{"formula": "the reaction Ru(dmbd)(CO)3* → Ru(CO)3* + dmbd* on Ru(10-15) precovered with 1.2 dmbd per nm²", "case": "1.69 nm² cell, dmbd: 2,3-dimethylbutadiene", "xc": "harmonic transition-state theory on r2SCAN+rVV10//rev-vdW-DF2", "remark": "the same calculation in rev-vdW-DF2 missed its lab check on clean surfaces' barriers; may be too fast, as any rise to the separated fragments isn't counted", "log10 of the unblocked reaction probability per gas-surface encounter at 300 °C (no blocking by the layer)": 0.0}
{"formula": "initially bare 4H-SiC(11-20) slab + 29.8 O nm⁻²", "case": "1.07 nm² cell", "xc": "r2SCAN+rVV10", "remark": "a rebuilt layer, which a real surface needn't reach", "mean Bader charge before the modification, lifted surface C bonded to 2 O of the added atoms [e]": -2.76, "average Bader atomic charge after the modification, for lifted surface C bonded to 2 of the added O [e]": 1.47}
{"formula": "Q³ α-cristobalite SiO2(101) surface (4.9 SiOH nm⁻²)", "case": "band of the bend of OH bonded to Si (the higher in wavenumber of 2 such; one mode per cell) at the reacting site before the step Zn-O-H* + Hf(NMe2)4 → Zn-O-Hf(NMe2)3* + HNMe2 (earlier: ZnMe2 binds at O-H and loses Me as CH4, then H2O replaces the grafted group's Me with OH, releasing CH4), 1.6 nm² cell", "xc": "DFT (PBEsol)", "remark": "such values missed their lab check in r2SCAN+rVV10", "harmonic wavenumber [cm⁻¹]": 1187}
{"formula": "H-covered Si(111)", "case": "reaction GeCl4(g) + H* → GeCl3* + HCl(g) (exchange with a surface group; the two bonds swap partners) at a surface Si atom, 1.15 nm² cell", "xc": "transition-state theory on HSE06-D3(BJ)//r2SCAN+rVV10", "remark": "not checked against measurements", "log10 r (r in s⁻¹ per free site), from the gas phase at 1 Torr and 400 °C": -11.0, "log10 r (r in s⁻¹ per free site), from the gas phase at 1 Torr and 600 °C": -7.8, "log10 r (r in s⁻¹ per free site), from the gas phase at 1 Torr and 800 °C": -5.7, "log10 r (r in s⁻¹ per free site), from the gas phase at 1 Torr and 1000 °C": -4.3, "log10 k (s⁻¹) for barrier crossing from the adsorbed state, 400 °C": -2.9, "log10 k (s⁻¹) for barrier crossing from the adsorbed state, 600 °C": 0.8}
{"formula": "gaseous PtCp2", "case": "name: bis(cyclopentadienyl)platinum", "xc": "G0W0@ωB97X-D3(BJ)//ωB97X-D3(BJ)", "remark": "not checked against measurements", "vertical ionization energy from occupied level 19 (counted from the HOMO, degenerate levels as one) [eV]": 26.7}
{"formula": "YAG garnet", "case": "Sc substituting for Al (Sc_Al), on the 16a site with 6 O neighbours at a mean 1.92 Å, with the pure elements as reservoirs", "xc": "r2SCAN with HSE06 band edges", "remark": "not checked against measurements", "defect formation energy E^f for a mid-gap Fermi level [eV]": -1.11, "ground-state defect charge for E_F − E_V = E_g/2 [e]": 0.00}
{"formula": "zirconium", "sg": "P6_3/mmc", "case": "C diffusing interstitially, in the fastest direction, within the (001) plane, under 1 bar each of CH4 and H2, as if the solution stayed dilute and no compound formed", "xc": "PBEsol + harmonic transition-state theory on rescaled r2SCAN geometries and vibrations", "remark": "the same calculation in r2SCAN missed its lab check on diffusivities; beyond the dilute limit, so only a formal value", "log10 P (permeability in atoms/m/s, T = 100 °C)": 11.9, "log10 P (permeability in atoms/m/s, T = 400 °C)": 19.1, "log10 P (permeability in atoms/m/s, T = 800 °C)": 22.7}
{"formula": "α-AlF3(01-12) at its sixfold site", "case": "top Al atom (originally bonded to 6 F) carrying 3 NH2 (the surface has 3 F fewer), 1.92 nm² cell", "xc": "r2SCAN+rVV10", "atoms-in-molecules (AIM) Bader charge of Al [e]": 2.56, "sum of the Bader charges of the ligands [e]": -2.35, "displacement of the Al atom toward the vacuum [Å]": -0.03, "d_min(Al–surface) [Å]": 1.77, "number of unbroken bonds between the Al atom and the surface": 2}
{"formula": "β-gallium oxide", "case": "P substituting for O (P_O), on the O site with 3 Ga neighbours at a mean 1.87 Å, net spin 1 μB at charge +2 and 0 μB at charge +1, in a metastable form at charge +2", "xc": "hybrid DFT (HSE06)", "remark": "one charge is never the lowest (negative U); such values missed their lab check", "free-to-bound emission linewidth at 0 K (electron capture in charge state +2) [eV]": 0.56}
{"formula": "bare Cu(100) surface", "case": "C atom (bonded to 3 C) of intact adsorbed Ru(EtCp)2, coverage 0.99 per nm²", "xc": "r2SCAN+rVV10", "remark": "partly dissociated, with a bond stretched by over 18%", "shortest C–C bond length [Å]": 1.42, "largest bonded C–C distance [Å]": 1.50, "height above the topmost non-hydrogen atom of the adsorbate-free surface [Å]": 2.3}
{"formula": "β-Si3N4 (0001) slab with 6.0 surface NH2 and 6.0 surface NH per square nanometer", "case": "etch step (*N)SiF3 + HCl(g) + H2O(g) → *NH + H2O(g) + SiClF3(g) (HCl breaking the last Si-N back bond, with H2O as the proton's relay; once the site has reacted with 2 HF; the site also has a dative bond), 1.50 nm² cell", "xc": "r2SCAN+rVV10", "remark": "other bonds change too; the reference surface relaxed to a lower form", "change in zero-point energy from the separated reactants to the separated products [eV]": 0.13}
{"formula": "O monovacancy close to the am-Al2O3/beta-Ga2O3(-201) heterointerface", "case": "6.0 Å into the β-Ga2O3 from interface 1", "xc": "DFT (r2SCAN)", "remark": "one site in one model; shallow levels aren't counted", "preferred charge state for Fermi level at VBM (β-Ga2O3) [e]": 2, "lowest-formation-energy charge state, E_F at CBM of β-Ga2O3 [e]": 0.00}